According to r2SCAN, a (10-10) thin film of TiTl2LiCl6 (~12 Å thick, indexed on the ordered crystal's axes, outermost Cl replaced by Br) has an IP of 4.76 eV.

At the r2SCAN level, the (11-20) surface of Ba2Zn2SiSn (P-6m2) (9.0 Å film) shows an IP of 3.20 eV.

At the LDA level, the (110) surface of RbPS3 (Immm) (5.4 Å film) shows an IP of 5.26 eV.

At the PBEsol level, the (11-20) face of PtLaSbO6 (P312, no. 149) (10.5 Å thick film) shows an IP of 5.94 eV.

At the HSE06 level, the (010) face of Cs2SiH2F4 (C2/m, no. 12) (11.8 Å thick film) shows an IP of 6.56 eV.

At the PBEsol level, the (100) face of IrTaO4 (C2/m, no. 12) (11.9 Å thick film) shows an IP of 6.27 eV.

At the MS2 level, a (11-20) thin film of LiBr (lithium bromide) (thickness ≈ 8 Å) shows an IP of 7.49 eV.

At the HSE06 level, the (11-20) face of VCrCsCl6 (P312, no. 149) (12.4 Å thick film) shows an IP of 6.09 eV.

According to HSEsol, the (100) face of HgCuAgSiS4 (I-4, no. 82) (8.3 Å thick film) has an IP of 6.26 eV.

At the r2SCAN+D3(BJ) level, a 2D sheet of ordered SnS0.4Se1.6 (C2/m, no. 12) (2 monolayers) shows an IP of 6.35 eV.

According to r2SCAN+D3(BJ)-ATM, a neutral yttrium vacancy defect (VY) in a sheet of YHSe2 (32 atoms/cell) (remark: doubtful) has an IP of 5.33 eV.

According to r2SCAN, the (010) face of ordered CdS0.6Se0.4 (Cm, no. 8) (4.2 Å thick film) has an IP of 6.12 eV.

At the HISS level, a (001) thin film of SnCaBa (approximately 10 Å thick, with Sr on the outermost Ba sites) shows an IP of 2.84 eV.

According to r2SCAN, the (010) surface of CdHg4SeTe4 (Imm2) (4.6 Å film) has an IP of 5.30 eV.

According to LAK, the (0001) face of β-germanium nitride (P63/m, no. 176) (7.7 Å thick film) has an IP of 6.21 eV.

According to HSE06, the (010) face of BiMoO4 (Pnc2, no. 30) (8.1 Å thick film) (remark: doubtful: this k-mesh is coarse for a metal) has an IP of 5.16 eV.

According to EV93, a (11-20) thin film of MgCN2 (magnesium cyanamide) (approximately 8 Å thick, with Zn on the outermost Mg sites) has an IP of 5.23 eV.

According to LDA, the (001) face of IrCs2OCl5 (Cmcm, no. 63) (8.6 Å thick film) has an IP of 5.96 eV.

According to HSE06, the (110) surface of TiSnS4 (Imma) (7.5 Å film) has an IP of 6.69 eV.

According to PBEsol, the (001) face of LuNbO4 (lutetium niobate) (C2/m, no. 12) (13.5 Å thick film) has an IP of 7.41 eV.

According to HSE06, the (110) face of chalcopyrite lithium aluminum telluride (15.7 Å thick film) has an IP of 6.25 eV.

According to r2SCAN+rVV10, the (100) face of NaO2Cl (C2/c, no. 15) (5.8 Å thick film) has an IP of 5.55 eV.

According to PBEsol, the (110) face of ordered Ba0.25Sr0.75S (P4/mmm, no. 123) (12.2 Å thick film) has an IP of 4.33 eV.

According to HISS, the (100) face of SrO2 (strontium peroxide) (Immm, no. 71) (10.5 Å thick film) has an IP of 4.79 eV.